We ran rev-vdW-DF2 on RhHF5 adsorbed on Al/Rh-terminated RhAl(110) (remark: this method missed its lab check; the surface itself rearranges; some starts fell apart, so it may be short-lived) and found that its formation energy (against Rh(s), HF(g) and H2(g)) is 0.60 eV.
We ran transition-state theory on r2SCAN+rVV10 on bis(ethylcyclopentadienyl)ruthenium adsorbed on a full inhibitor layer of methanethiol (bound by MeSH → CH3S* + ½ H2; 6.1 per nm²), less one molecule per cell, on bare Cu(111) (1.48 nm² cell) (remark: not checked against measurements; the inhibitors move aside, over an unknown barrier; with estimated vibrations) and found that its Arrhenius activation energy of molecular desorption (250 °C) is 0.79 eV, its log10 of the prefactor of molecular desorption in s⁻¹ (250 °C) is 18.2, its log10 of the rate constant of molecular desorption in s⁻¹ (150 °C) is 8.8, its log10 of the rate constant of molecular desorption in s⁻¹ (250 °C) is 10.6 and its log10 of the rate constant of molecular desorption in s⁻¹ (350 °C) is 11.8.
We ran ωB97M-V without VV10//ωB97X-D3(BJ) on gaseous CoCl2(OMe2) (name: dichloro(dimethyl ether)cobalt) (remark: not checked against measurements) and found that its mean static electronic polarizability is 12.9 Å³.
We ran HSE06-D3(BJ)//r2SCAN+rVV10 on MoO2Cl2 adsorbed on a full inhibitor layer of ethanol (bound by EtOH + OH* → C2H5O* + H2O; 3.4 per nm²), less one molecule per cell, on a-SiO2 with an OH site density of 4.1 sites/nm² (cell footprint 1.45 nm²) (remark: not checked against measurements; one patch of a glass that a learned potential made; the slab has a lower form) and found that its molecular adsorption energy (negative if bound) is -0.73 eV.
When the C_i–O_i pair in diamond cubic Si (charge +1, Cs symmetry, local vibrational mode: the highest of 4) is calculated with RPBE at r2SCAN's lattice, the harmonic wavenumber (64-site cell, one k-point) is 1052 cm-1.
When P at the (20-21)[1-210] symmetric tilt grain boundary of hcp Ru (one Ru atom replaced by solute per 0.72 nm² of GB, 1.3 Å from the boundary plane) is calculated with r²SCAN (remark: this method missed its lab check), the segregation energy from a substitutional site in bulk Ru (negative if bound) is -0.61 eV.
When perovskite SrTiO3 with 1 La for Sr and 1 Al for Ti in 4 formula units (lowest arrangement found, (110) film clamped to the lattice of SrRuO3, space group P1) is calculated with r2SCAN+rVV10 (remark: not checked against measurements; for one orientation of the dopants; its symmetry isn't settled), the mean bond length of Al is 1.927 Å, the shortest bond of Al is 1.914 Å, the effective coordination number of Al is 6, the largest displacement of Al from its ideal site is 0.00 Å and the largest displacement of O from its ideal site is 0.31 Å.
When a free-standing (111) slab of polar orthorhombic (Pca21) ZrO2 with 5 cation layers (polar axis along c, 1 HF adsorbed on each surface per 46 Å² cell) is calculated with one-shot HSE06 on r2SCAN+rVV10 orbitals and geometries (remark: not checked against measurements; it may have no barrier to the lower form; sensitive to the arrangement of H; only metastable), the change in ionisation energy from the bare film (from the bulk band edge, mean of both faces) is 0.38 eV.
When the reaction CH2COH* → CH2CO* + H* on Ir(111) is calculated with RPBE//rev-vdW-DF2, the activation barrier from the adsorbed reactant is 0.69 eV.
When the dissociation of SiH3OCH(CH2N(CH3)2)(CH3)* into SiH2OCH(CH2N(CH3)2)(CH3)* and H* on Si-terminated NiSi2(111) is calculated with optB88-vdW//rev-vdW-DF2 (remark: not checked against measurements), the reaction energy (each species adsorbed separately) is -0.84 eV.
When SiMe3(NMe2) adsorbed on amorphous Al2O3 with 7.2 OH per nm² (non-dissociative adsorption, θ = 0.90 nm⁻²) is calculated with RPBE-D3//r2SCAN+rVV10 (remark: not checked against measurements; one small patch, and a learned potential made the glass; the surface is metastable, as it has a lower form), the adsorption energy (negative if bound) is -1.13 eV.
We ran PBEsol at r2SCAN's lattice on the Be_Ga–C_O pair in β-Ga2O3 (space group #12) (charge +3, at a 6-fold site of Ga and a 4-fold site of O, C1 but nearly Cs symmetry, local vibrational mode: the 3rd highest of 3, mainly a stretch of O-Be) (remark: its lab check passed, but had no case like this) and found that its harmonic wavenumber is 885 cm-1.
When the N_Se–Nb_W pair in 2H-WSe2 (2H phase, experimental lattice parameters, 0 charge state, Cs symmetry) is calculated with r²SCAN, the mean distance from N to 2 W neighbours (for the defect's N) is 1.987 Å and the net spin moment is 0 μB.
We ran B2GP-PLYP-D3(BJ)//ωB97X-D3(BJ) on gaseous CH2OH (name: hydroxymethyl radical) and found that its adiabatic ionization energy is 7.52 eV.
We ran optB88-vdW//rev-vdW-DF2 on layer of F adatoms on the (111) surface of Ni (0.85 nm² of surface per periodic cell) (remark: not checked against measurements) and found that its mean formation energy per adsorbate (16.5 per nm², against F2(g)) is -2.40 eV and its mean formation energy per adsorbate (18.9 per nm², against F2(g)) is -2.25 eV.
We ran BEEF-vdW on rescaled rev-vdW-DF2 geometries on a single substitutional In impurity in the surface plane of Ta(110) (remark: the same calculation in rev-vdW-DF2 missed its lab check on pure metals) and found that its substitution energy (In taken from gaseous InH3 minus 3/2 H2, Ta returned to solid Ta) is -2.83 eV and its segregation energy (from the like site 4.6 Å deep, negative if this site is favored) is -1.18 eV.
When Cu4Zr3Si6 (space group #139) (DFT-r2SCAN optimised crystal structure) is calculated with PBEsol + Boltzmann transport with a constant mean free path (remark: not checked against measurements), the transverse orbital magnetoresistance Δρ/ρ (averaged over three axes, with field times mean free path at 100 T nm) is 3.3 %, the transverse orbital magnetoresistance Δρ/ρ (averaged over three axes, with field times mean free path at 1000 T nm) is 79 %, the longitudinal orbital magnetoresistance Δρ/ρ (averaged over three axes, with field times mean free path at 100 T nm) is 1.5 % and the longitudinal orbital magnetoresistance Δρ/ρ (averaged over three axes, with field times mean free path at 1000 T nm) is 21 %.
We ran LDA on r2SCAN geometries on 1/6[11-2](111) slip in CdTe (space group #216) (glide set, ε_zz = −3% with z normal to the slip plane, energies as enthalpies at the resulting constant σ_zz) (remark: not checked against measurements) and found that its unstable stacking fault energy (relaxed only along the normal) is 684 mJ/m² and its fault energy after the whole slip (relaxed only along the normal) is 20.0 mJ/m².
We ran r²SCAN on the 12 Ga atoms in amorphous oxide with a metal composition of In:Ga:Zn = 3:1:2 (quenched, defect-free, sample ID 1) (remark: such values missed their lab check; a learned potential made the glass) and found that its mean size of the quadrupole coupling C_Q of ⁷¹Ga (over all) is 15.3 MHz, its mean size of the quadrupole coupling C_Q of ⁷¹Ga (over the 9 bonded to 4 O) is 14.7 MHz and its mean size of the quadrupole coupling C_Q of ⁷¹Ga (over the 3 bonded to 5 O) is 17.0 MHz.
When the aqueous cleavage of the Si-N bond of Si(OH)3-NH2 (a cluster model of silicon nitride) by HF with H3PO4 (3 further explicit waters, etchant at 1 mol/L, its parts already together, associative path) is calculated with ωB97M-V/C-PCM//B3LYP-D4 (remark: this method missed its lab check), the Gibbs energy of the reactant complex relative to the separated reactants (25 °C) is -9.6 kJ/mol, the Gibbs energy of the first transition state relative to the separated reactants (Si-F forms and H transfer, 25 °C) is 6.2 kJ/mol, the Gibbs energy of the intermediate relative to the separated reactants (adduct, 25 °C) is -41.4 kJ/mol, the Gibbs energy of the second transition state relative to the separated reactants (Si-N breaks, 25 °C) is -20.4 kJ/mol and the Gibbs energy of the product complex relative to the separated reactants (25 °C) is -78.3 kJ/mol.
We ran PBEsol ΔSCF on HSE06 geometries on a Hf atom (bonded to 7 O at 2.05 to 2.37 Å; 2.9 Å from the defect's centre; 3.1 Å into the amorphous HfO2 from the interface) at an O vacancy (charge +1; spin moment 1 μB; 1.7 Å into the amorphous HfO2 from the interface) in a stack of bilayer of a-HfO2 on top of a-Al2O3 (remark: atoms' shifts narrowly missed their lab check; one small model of the interface; includes a wider rearrangement of the stack; the carrier is trapped on other atoms nearby; includes a move of the unpaired electrons, which photoemission may not show; the frozen core made Hf's shifts 21% too large in test molecules) and found that its final-state (screening) part of the Hf 4f shift (relative to the same atom without the defect) is -0.24 eV.
We ran optB88-vdW//rev-vdW-DF2 on Ta(CH3CH(CH2)CH3)Br4* dissociation to TaBr4* and CH3CH(CH2)CH3* on Al-terminated Al3Ta(110) (remark: this method puts whole depositions too far uphill) and found that its reaction energy (each species adsorbed separately) is -1.16 eV.
When the W_Hf–V_Hf pair in ordered Hf0.5Zr0.5O2 (space group #7) (polar orthorhombic phase, Hf and Zr in alternate (001) planes, charge -2, atom: O with 2 Zr at 2.06 to 2.09 Å and 1 Hf at 2.12 Å, 2.3 Å from the defect) is calculated with r2SCAN ΔSCF (remark: such values missed their lab check), the core-level O 1s binding-energy shift (relative to the same site in the perfect crystal) is -1.08 eV, the core-level O 1s binding-energy shift (relative to the mean over O's sites in the perfect crystal) is -0.87 eV, the initial-state part of the O 1s shift (relative to the same site in the perfect crystal) is -0.97 eV and the final-state (screening) part of the O 1s shift (relative to the same site in the perfect crystal) is -0.11 eV.
We ran HSE06 on r2SCAN+rVV10 geometries on anatase TiO2 with 1 Ca for Ti and 2 F for O in 8 formula units (lowest arrangement found, stress-free) (remark: the same calculation in r2SCAN+rVV10 missed its lab check; these methods wrongly put other TiO2 phases below rutile) and found that its energy relative to the rutile phase is -136.1 meV per formula unit.
When MoOBr2* → MoOBr* + Br* on Mo(110) is calculated with RPBE//rev-vdW-DF2, the activation barrier from the adsorbed reactant is 0.08 eV.
When the reaction PH3(g) → PH2* + H* (dissociative adsorption; PH2 goes to the Si atom and H to the C atom) at the two atoms of one dimer (bare Si and bare C) on clean Si(001)-2×1 (2.36 nm² cell) is calculated with HSE06-D3(BJ)//r2SCAN+rVV10 (remark: not checked against measurements), the reaction energy (from the separated reactants to the product) is -2.63 eV.
When an O atom (of a hydroxyl; neighbours In at 2.10 Å (which has 6 O), Zn at 2.15 Å (5 O), In at 2.38 Å (5 O); H at 1.003 Å; 1.0 Å from the defect) at an O vacancy holding two H (charge +2; as one H on metal and a hydroxyl; the missing O was bonded to 2 In and 2 Zn; nearest metals In at 2.2 Å, In at 2.6 Å, Zn at 2.7 Å, Zn at 3.0 Å and In at 3.8 Å) in amorphous oxide with a metal composition of In:Ga:Zn = 2:1:2 is calculated with LAK ΔSCF on r2SCAN geometries (remark: a learned potential made the glass; the structure isn't a minimum in HSE06; without the cell's charged background, about 0.2 eV higher per unit of positive charge), the core-level O 1s binding-energy shift (relative to its element's mean in the defect-free film) is 1.15 eV.
When S_N in wurtzite GaN (space group #186) is calculated with r²SCAN, the distance from the S atom to its nearest neighbour, Ga (charge +1) is 2.23 Å and the displacement of the S atom from the lattice site (charge +1) is 0.04 Å.
We ran r²SCAN on Ti_Al in AlNi (space group #221) and found that its Bader charge of Ti is 1.41 e, its magnetic moment of Ti is 0.0 μB, its relaxation volume is 3.5 Å³, its shortest Ti-Ni distance is 2.48 Å and its shortest Ti-Al distance is 2.88 Å.
When an O atom (bonded to 2 In and 1 Ga; 3.00 Å from the defect) at interstitial H (charge -1; as H on metal; nearest metals In at 1.9 Å, In at 2.3 Å, In at 2.9 Å, Ga at 3.1 Å and Ga at 3.4 Å) in amorphous oxide with a metal composition of In:Ga:Zn = 10:1:1 is calculated with r²SCAN (remark: not checked against measurements; a learned potential made the glass; usually not the lowest form at this charge; without the cell's charged background, about 0.2 eV higher per unit of positive charge; with the core hole its sign may differ), the initial-state O 1s binding-energy shift (relative to its element's mean in the defect-free film) is 0.14 eV and the initial-state O 1s binding-energy shift (relative to the same atom without the defect) is 0.11 eV.
We ran r2SCAN+rVV10 on hexagonal wurtzite AlN ((0001) thin film, -3% epitaxial strain, lowest unconstrained path found for ferroelectric switching of 48 f.u.) and found that its volume per cation site (at the transition state) is 20.25 Å³, its c/a ratio (at the transition state) is 1.714 and its computed band gap (at the transition state) is 4.81 eV.
We ran CCSD(T)//PBE0-D3(BJ) on the gas-phase reaction Si(NMe2)3(OSiH3) → Si(NMe2)2(OSiH3) + NMe2 (remark: not checked against measurements) and found that its bond dissociation enthalpy at 298 K is 423.6 kJ/mol.